| crystal | case | method | remark | result |
|---|---|---|---|---|
| ZrO₂ with the monoclinic P21/c structure, Ga acceptors on 6.25% of the cation sublattice, O-site vacancies (1.56%) providing charge compensation | on a (001) polar-phase template at +1% epitaxial strain, in its own energetically favored orientation, one Zr₃₀Ga₂O₆₃ quasirandom configuration | r2SCAN+rVV10 | not checked against measurements | shortest pseudocubic lattice parameter 5.101 Å; second-longest pseudocubic lattice parameter 5.181 Å; pseudocubic long-axis length 5.314 Å |
| amorphous 3:1:2 indium-gallium-zinc oxide | O atom (bonded to 1 In and 2 Zn; 3.54 Å from the defect) at an O vacancy (charge +2; the missing O was bonded to 1 In, 1 Ga and 2 Zn; nearest metals Zn at 2.6 Å, Zn at 2.9 Å, Ga at 3.1 Å, In at 3.1 Å and In at 3.4 Å) | HSE06 on r2SCAN geometries | such values missed their lab check; a learned potential made the glass; includes a lasting rearrangement of the glass | ¹⁷O NMR quadrupolar coupling parameter C_Q 3.74 MHz |
| dissociative electron attachment to gas-phase Mo(OH)₂ forming OH⁻ and Mo(OH) | - | ωB97M-V//ωB97X-D3(BJ) | not checked against measurements | thermochemical threshold Eth(0 K) 2.56 eV |
| one Co interstitial in FSG (SiOF) with 7% F | charge q = +2, EF − E_VBM = Eg/2, mean of the per-cell minimum-energy sites | r²SCAN | not checked against measurements; the glass is a bond-switching model | E_sol (ref. bulk Co) 4.11 eV; solution energy relative to a free Co atom -0.51 eV |